{"formula": "MnCr2O8", "sg": "P-3", "xc": "r2SCAN+rVV10", "remark": "the magnetic order is undecided", "largest atomic magnetic moment [μ_B]": 2.39, "μ_0M_s [T]": 0.25, "energy advantage of parallel spin alignment over the best alternative arrangement [meV per magnetic atom]": -0.2}
{"formula": "La4Co3TiO12", "sg": "P-1", "xc": "r2SCAN+U", "largest atomic magnetic moment [μ_B]": 2.89, "μ_0M_s [T]": 0.05}
{"formula": "CeAu6Sb", "sg": "Fm-3m", "xc": "DFT-r2SCAN", "largest atomic magnetic moment [μ_B]": 1.02, "μ_0M_s [T]": 0.00}
{"formula": "K4CrSe2Cl3", "sg": "P63/mmc", "xc": "r2SCAN+rVV10", "remark": "the magnetic order is undecided", "largest atomic magnetic moment [μ_B]": 3.11, "μ_0M_s [T]": 0.13, "energy advantage of parallel spin alignment over the best alternative arrangement [meV per magnetic atom]": 0.0}
{"formula": "NaCuF3", "sg": "P-1", "xc": "DFT-r2SCAN", "largest atomic magnetic moment [μ_B]": 0.75, "μ_0M_s [T]": 0.00, "energy advantage of parallel spin alignment over the best alternative arrangement [meV per magnetic atom]": -25}
{"formula": "Li4Ni3FeO8", "sg": "C2/m", "xc": "DFT-r2SCAN", "largest atomic magnetic moment [μ_B]": 3.08, "μ_0M_s [T]": 0.00, "Fermi-level spin polarization magnitude [%]": 18, "energy advantage of parallel spin alignment over the best alternative arrangement [meV per magnetic atom]": -25}
{"formula": "GdSF", "sg": "P4/nmm", "xc": "DFT-PBE", "largest atomic magnetic moment [μ_B]": 6.85, "μ_0M_s [T]": 0.00, "energy advantage of parallel spin alignment over the best alternative arrangement [meV per magnetic atom]": -1}
{"formula": "Fe2MnSi", "sg": "Fm-3m", "xc": "DFT-PBE", "largest atomic magnetic moment [μ_B]": 2.45, "μ_0M_s [T]": 0.00, "Fermi-level spin polarization magnitude [%]": 0.0, "energy advantage of parallel spin alignment over the best alternative arrangement [meV per magnetic atom]": -11, "observed": "saturation moment per atom = 0.44 μB (L2_1)"}